Computed values

monoclinic Ba5Ga2Bi5 in #12 / PET-OMAD-S (machine-learned potential) / modulus of rigidity (Hill average): 15.64 GPa / Hill Young's modulus E_H: 39.79 GPa / isotropic Poisson ratio (VRH): 0.272 / longitudinal wave velocity of the polycrystalline aggregate: 2.641 km/s / polycrystalline shear wave velocity: 1.477 km/s / elastic-constant Debye temperature T_D: 148.1 K
monoclinic H6AlO4Br in #15, S dopant on a Br site, 1 of 4 replaced / DFT-PBEsol / total magnetization of the cell: 1 μB / largest local magnetic moment (spin contribution): 0.565 μB
IrCo5Ni in I4mm, (100) surface, 3.8 Å film / hybrid DFT (HSE06) / WF: 4.24 eV
cubic AgIn3 in #221, neutral In vacancy (10-fold site), indium-rich, 24 atoms/cell / PET-OMAD-S (machine-learned potential) / defect formation energy: 0.38 eV
IrB3 in P63/mmc / DFT (r2SCAN) / computed band gap E_g: 0.00 eV
tetragonal HfPt8 in #139, neutral Pt vacancy (next to 1 Hf and 11 Pt), 27-atom simulation cell / DFT (r2SCAN) / mean outward NN displacement Δr around the defect: -0.051 Å / largest atomic shift in the host crystal: 0.059 Å
tetragonal CoSn4 in #142 / HSE12 / DOS within ~0.4 eV of E_F: 0.275 states/eV per atom
rhombohedral CuGePS in #160 / hybrid DFT (HSE06) / DOS within ~0.4 eV of E_F: 0.014 states/eV per atom
hexagonal Cu3Sn2Bi in #194, Ge dopant on a Sn site, 1 of 12 replaced / DFT (r2SCAN) / substitution energy E_sub: 0.42 eV
Cd3Zn5S5Se3 in Pm / hybrid DFT (HSE06) / computed width of the largest electronic gap close to E_F: 2.118 eV / computed energy gap between occupied and unoccupied states: 2.118 eV
tetragonal ScZnIn2 in #123, neutral interstitial B atom, relative to the pure elements, supercell of 32 atoms / DFT (r2SCAN) (remark: doubtful) / defect formation energy: 1.54 eV
fluorite-type NiSi2, Na dopant on a Ni site, 1 of 8 replaced / MACE-MPA-0 (machine-learned potential) / substitution energy E_sub: 4.28 eV
orthorhombic CoCuAl6 in #47 / AM05 / DOS within ~0.4 eV of E_F: 0.453 states/eV per atom
(100)-oriented orthorhombic ordered In0.5Al0.5P0.5As0.5 surface in #31, 10.2 Å thick / HSE06@PBE / E_vac − E_VBM: 5.74 eV
triclinic PbSnSTe in #2, As dopant on a Te site (next to 4 Pb and 2 Sn), 1 of 8 replaced / DFT (r2SCAN) / computed energy gap between occupied and unoccupied states: 0.000 eV
monoclinic Cu2CdGeS3Se in #8 / DFT-PBEsol / lowest Γ-point phonon frequency excluding acoustic modes (imaginary reported as negative): 54.24 cm^-1